Zn2SnO4 (P4122) with 6.25% Ce substitution for Zn (1.5×10²¹ cm⁻³), ordered neutral dopants, site CN = 4 (O neighbors), undoped-host lattice (r2SCAN), site sym. 2, w/o SOC / LAK on r2SCAN geometries (remark: not checked against measurements) / mean energy of the third-lowest majority-spin Ce f level in the conduction band (above the valence band edge): 5.27 eV / bottom of the third-lowest majority-spin Ce f level in the conduction band (above the valence band edge): 4.85 eV / top of the third-lowest majority-spin Ce f level in the conduction band (above the valence band edge): 5.49 eV / filling of the third-lowest majority-spin Ce f level in the conduction band: 0.0 % / share on Ce of the third-lowest majority-spin Ce f level in the conduction band: 81 %